Calculated properties

HSE run on Si vacancy with added 2 H near the interface of SiO2 on Si0.75Ge0.25(001) strained to Si, 3.5 Å deep in Si0.75Ge0.25, measured from interface 1 (remark: one site in one model; one charge is only metastable; this method missed its lab check) finished: thermodynamic charge transition level ε(-1/-2) referenced to the Si0.75Ge0.25 valence band maximum = 0.98 eV
TASK run on Pt_Si substitutional defect near the interface of HfO2/SiO2-capped Si0.75Ge0.25(001) strained to Si, 3.1 Å beneath interface 1 in Si0.75Ge0.25, upper (001) Si0.75Ge0.25–SiO2 interface (remark: one site in one model) finished: thermodynamic charge transition level ε(0/-1) referenced to the Si0.75Ge0.25 valence band maximum = 0.51 eV, thermodynamic charge transition level ε(-1/-2) referenced to the Si0.75Ge0.25 valence band maximum = 0.82 eV
TASK run on B on Si's site with added H near the interface of pseudomorphic Si0.75Ge0.25 on Si(001), located in Si, interface 1 at a distance of 0.7 Å (remark: one site in one model; one charge is only metastable; the passivant doesn't stay bonded at the defect; the same calculation in HSE06 missed its lab check) finished: thermodynamic charge transition level ε(0/-1) referenced to the Si0.75Ge0.25 valence band maximum = 1.67 eV, thermodynamic charge transition level ε(0/-2) referenced to the Si0.75Ge0.25 valence band maximum = 1.01 eV